{"formula": "Si vacancy with added H near the interface of SiO2 on Si(001) (model 3)", "case": "3.4 Å from interface 1 on the Si side", "xc": "TASK", "remark": "one site in one model; one charge is only metastable; the same calculation in HSE06 missed its lab check", "+1/0 trap level above the silicon valence band edge [eV]": -0.14}